DFT results

Formula  Symmetry  Case  Theory  Remark  Isotropic hyperfine parameter a for zirconium-91 [MHz]
monoclinic ZrO2  P21/c  Ga on Zr's site next to Sc on Zr's site, charge -1, spin 1/2, about C1 symmetry, nucleus: Zr with 7 O at 2.05 to 2.28 Å, 2.28 Å from the atom with the most spin  DD-PBE0 on HSE06 geometries  this charge is never the stable one; the isotropic part is numerically unsure by about 3 MHz; the isotropic part lacks core polarization  9.37